Computed values

Compound  Space group  Case  Theory  Remark  Core-level As 3d binding-energy shift (relative to the perfect crystal) [eV]
zinc-blende GaAs  F-43m  Ga on As's site next to Mg on Ga's site, charge -1, atom: As with 3 Ga at 2.43 to 2.44 Å and 1 Mg at 2.52 Å, 2.5 Å from the defect  HSE06 ΔSCF on r²SCAN geometries  such values missed their lab check; one k-point can split like atoms by about 0.3 eV  -0.55